[r²SCAN+U] Ba2Cr2Ti4O13 (C2/m): mean atomic volume = 12.6 Å³ per atom
[DFT-r2SCAN] Hf2CuAl (Amm2): mean atomic volume = 18.0 Å³ per atom
[DFT-r2SCAN] Pd6Au3Zn (P21/m): mean atomic volume = 15.5 Å³ per atom
[DFT-r2SCAN] YSc2Au (Immm): mean atomic volume = 24.1 Å³ per atom